Simulation summary

1. Hf2ZrSn2S10 (Cm), neutral Zr-on-Sn antisite (site 2 of 2), 30-atom cell, from the pure elements: r²SCAN+rVV10 (remark: doubtful: it includes the strain energy of another functional's geometry) energy of formation -3.95 eV
2. strontium gallium germanide Sr4Ga3Ge (Pmm2), point defect Ga_{Ge}^{×}, relative to the pure elements, supercell of 32 atoms: SevenNet-l3i5 (machine-learned potential) energy of formation 0.47 eV
3. SrGeV2O8 (P-3), neutral Ge-on-V antisite, 36-atom cell, from the pure elements: DFT-HSE06 (remark: doubtful: it includes the strain energy of another functional's geometry) energy of formation 5.39 eV
4. intermetallic LaSc3Al8 (Cm), point defect La_{Sc}^{×} (next to 12 Al and 4 Sc), relative to the pure elements, supercell of 36 atoms: DFT-r2SCAN energy of formation 0.49 eV
5. MgMnRh2 (P4/mmm), neutral Mn-on-Rh antisite, 32-atom cell, from the pure elements: DFT-r2SCAN energy of formation 0.51 eV
6. intermetallic ZrBi (P213), point defect Bi_{Zr}^{×}, supercell size: 32 atoms, chemical potential limit: Zr-rich: DFT-HSE06 (remark: doubtful: it includes the strain energy of another functional's geometry) energy of formation 3.51 eV
7. TaWSSe3 (P-6m2), point defect V_{Se}^{×} (site 2 of 3), relative to the pure elements, supercell of 36 atoms: rVV10 energy of formation 2.26 eV
8. Fe2Pt4Ni3 (C2/m), neutral Fe-on-Ni antisite (next to 4 Fe and 8 Pt), 36-atom cell, from the pure elements: r²SCAN+rVV10 (remark: doubtful: it includes the strain energy of another functional's geometry) energy of formation -0.19 eV
9. sodalite-type Cd4Al6O12S, point defect V_{Cd}^{×}, relative to the pure elements, supercell of 46 atoms: DFT-PBEsol energy of formation 6.08 eV
10. Sr3Mg4Y (P4/mmm), neutral Sr interstitial, 32-atom cell, from the pure elements: DFT-r2SCAN energy of formation 2.39 eV
11. Cd3ZnSe3Te (Pm), point defect V_{Se}^{×} (site 1 of 3), relative to the pure elements, supercell of 32 atoms: DFT-HSE06 energy of formation 3.20 eV
12. Sc5Co2Ag (Fmmm), neutral Sc-on-Co antisite, 32-atom cell, from the pure elements: SevenNet-0 (machine-learned potential) energy of formation 1.93 eV
13. In7GaP6As2 (Pm), point defect In_{As}^{×} (next to 4 In), relative to the pure elements, supercell of 32 atoms: DFT-r2SCAN (remark: doubtful) energy of formation 2.35 eV
14. MgS (magnesium sulfide) (Pmmn), point defect S_{i}^{×}, supercell size: 72 atoms, chemical potential limit: S-rich: vdW-DF-C09 (remark: doubtful: it includes the strain energy of another functional's geometry) energy of formation -0.07 eV
15. beta-UCdO4, point defect O_{i}^{×}, relative to the pure elements, supercell of 24 atoms: DFT-HSE06 (remark: doubtful: it includes the strain energy of another functional's geometry) energy of formation 1.48 eV
16. intermetallic AgAl (C2/m), point defect V_{Al}^{×} (next to 4 Ag and 8 Al), supercell size: 24 atoms, chemical potential limit: Ag-rich: DFT-r2SCAN energy of formation 0.79 eV